Calculated properties

RbCdIrCl₆ [P312, #149]; DFT (PBEsol); C33: 18.47 GPa; C44: 6.76 GPa; Poisson's ratio (Voigt–Reuss–Hill average): 0.321; polycrystalline longitudinal sound velocity: 2.725 km s⁻¹; isotropic aggregate VS: 1.398 km s⁻¹; elastic Debye temperature θD: 151.3 K
SrPd₂Au₄ [I4/mmm, #139]; DFT (PBEsol); C33: 215.8 GPa; C44: 32.92 GPa; Poisson's ratio (Voigt–Reuss–Hill average): 0.361; polycrystalline longitudinal sound velocity: 3.604 km s⁻¹; isotropic aggregate VS: 1.682 km s⁻¹; elastic Debye temperature θD: 212.9 K
Mg₃Sc₄Al [P4/mmm, #123]; DFT (PBEsol); C33: 68.88 GPa; C44: 67.48 GPa; Poisson's ratio (Voigt–Reuss–Hill average): 0.262; polycrystalline longitudinal sound velocity: 6.136 km s⁻¹; isotropic aggregate VS: 3.485 km s⁻¹; elastic Debye temperature θD: 414.3 K
Ta₆NbCo₆ [R3̄m, #166]; DFT (PBEsol); C33: 422.6 GPa; C44: 85.67 GPa; Poisson's ratio (Voigt–Reuss–Hill average): 0.300; polycrystalline longitudinal sound velocity: 5.314 km s⁻¹; isotropic aggregate VS: 2.842 km s⁻¹; elastic Debye temperature θD: 393.6 K